DFT results

| compound | symmetry | system | functional | distance from the Bi atom to its nearest neighbour, Se (charge 0) [Å] | displacement of the Bi atom from the lattice site (charge 0) [Å] |
|---|---|---|---|---|---|
| MgZn3Se4 | P-43m | Bi on Zn's site, an ordered alloy | DFT-r2SCAN | 2.80 | 0.67 |